## O vacancy near the interface of amorphous Al2O3 on bixbyite In2O3(001), 1.9 Å from interface 1 in a-Al2O3, coordinated by 3 Al
TASK results
remark: one site in one model; shallow levels aren't counted; includes a wider rearrangement of the stack; a lower structure may be missing
lowest-energy charge state throughout the gap of In2O3 (bixbyite): 2 e